DFT results

melt-quenched amorphous 51.7La₂O₃-33.3SiO₂-15Al₂O₃ (mol%) by hybrid DFT (HSE06) (remark: a learned potential made the glass) -> calculated E_gap (incl. tail states) 5.272 eV